Computed values

## Na2Mn2Se3 [C2/c, no. 15]
HSE06 results
calculated min. direct gap: 2.99 eV

## SrAgRhF6 [P312, no. 149]
HSE06 results
calculated min. direct gap: 4.32 eV
calculated SOC-corrected band gap: 4.22 eV

## C24H20N2O12 [P-1, no. 2]
HSE06 results
calculated min. direct gap: 3.76 eV
calculated SOC-corrected band gap: 3.65 eV

## MgGa2SnAs4 [I-42m, no. 121]
GW (G0W0 from r2SCAN) results
calculated min. direct gap: 1.30 eV
quasiparticle renormalization factor Z at the VBM: 0.76
Z_CBM: 0.78
calculated SOC-corrected band gap: 1.20 eV
calculated lowest direct energy gap with spin–orbit effects: 1.20 eV

## ErAgW2O8 [C2/m, no. 12]
r2SCAN results
remark: 4f levels left out
calculated min. direct gap: 3.34 eV
calculated SOC-corrected band gap: 3.22 eV
calculated lowest direct energy gap with spin–orbit effects: 3.22 eV

## Cs2Mg3NpF12 [R-3m, no. 166]
HSE06 results
calculated min. direct gap: 4.18 eV

## TlCu2NbS4 [Ama2, no. 40]
HSE06 results
calculated min. direct gap: 2.54 eV
calculated SOC-corrected band gap: 2.33 eV
calculated lowest direct energy gap with spin–orbit effects: 2.34 eV

## CsTl2ZnBr5 [I4/mcm]
r2SCAN+rVV10 results
calculated min. direct gap: 3.52 eV
calculated SOC-corrected band gap: 3.18 eV